| compound | case | theory | remark | mean energy of reaction for building up this coverage from zero [eV] | avg. reaction energy, initial coverage 0.6 nm⁻², final coverage as stated [eV] |
|---|---|---|---|---|---|
| hydroxylated bixbyite In2O3(111), with 3.4 bridging OH per nm², after adsorbing 1.1 HCl per nm² | reaction HCl(g) → HCl(surface, split or whole), 1.78 nm² cell | RPBE//r2SCAN+rVV10 | not checked against measurements; a rebuilt layer, which a real surface needn't reach | -1.33 | -1.28 |